First-principles data

We ran HSE on N replacing S in ScKS2 in R-3m (3.12% N) and found that its computed widest gap in the density of states around E_F is 2.770 eV and its computed gap between the highest occupied and lowest unoccupied levels is 0.000 eV.